{"formula": "MgPtCuZn", "sg": "I-4m2", "xc": "r2SCAN", "rigidity modulus [GPa]": 42.0, "modulus of elasticity in tension [GPa]": 114, "ν": 0.36, "ρ [g/cm3]": 10.2, "K [GPa]": 131, "universal elastic anisotropy index": 2.7}
{"formula": "Cu2ZnGeTe2S2", "sg": "C2", "xc": "r2SCAN", "rigidity modulus [GPa]": 30.9, "modulus of elasticity in tension [GPa]": 80.1, "ν": 0.30, "ρ [g/cm3]": 5.39, "K [GPa]": 66.2, "universal elastic anisotropy index": 0.80}
{"formula": "CeSi5", "sg": "Immm", "xc": "r2SCAN", "rigidity modulus [GPa]": 62.0, "modulus of elasticity in tension [GPa]": 151, "ν": 0.22, "ρ [g/cm3]": 4.44, "K [GPa]": 85.3, "universal elastic anisotropy index": 0.17}
{"formula": "LaCuGa", "sg": "C2/m", "xc": "r2SCAN", "rigidity modulus [GPa]": 26.7, "modulus of elasticity in tension [GPa]": 69.6, "ν": 0.30, "ρ [g/cm3]": 6.99, "K [GPa]": 55.3, "universal elastic anisotropy index": 1.1}
{"formula": "ordered Zr2BiAs0.5P0.5", "sg": "P-3m1", "xc": "r2SCAN", "rigidity modulus [GPa]": 61.8, "modulus of elasticity in tension [GPa]": 156, "ν": 0.26, "ρ [g/cm3]": 8.18, "K [GPa]": 109, "universal elastic anisotropy index": 0.81}
{"formula": "FeRhIr", "sg": "P3m1", "xc": "r2SCAN", "rigidity modulus [GPa]": 112, "modulus of elasticity in tension [GPa]": 292, "ν": 0.31, "ρ [g/cm3]": 14.4, "K [GPa]": 252, "universal elastic anisotropy index": 1.0}
{"formula": "Zr3NiIr2InGa2", "sg": "Amm2", "xc": "r2SCAN", "rigidity modulus [GPa]": 63.0, "modulus of elasticity in tension [GPa]": 167, "ν": 0.33, "ρ [g/cm3]": 10.4, "K [GPa]": 159, "universal elastic anisotropy index": 2.3}
{"formula": "Y2NiSb4", "sg": "P-4m2", "xc": "r2SCAN+rVV10", "rigidity modulus [GPa]": 39.2, "modulus of elasticity in tension [GPa]": 101, "ν": 0.28, "ρ [g/cm3]": 6.97, "K [GPa]": 76.8, "universal elastic anisotropy index": 0.44}